compound, case, functional, remark, length of the new O-C bond in the product [Å]
α-quartz SiO2(0001) at a coverage of 9.7 F nm⁻², "etch step (*O)SiF3 + CH3F(g) → *OCH3 + SiF4(g) (CH3F breaking the last Si-O back bond; once the site has reacted with 1 HF), 1.44 nm² supercell", r2SCAN+rVV10, other bonds change too, 1.44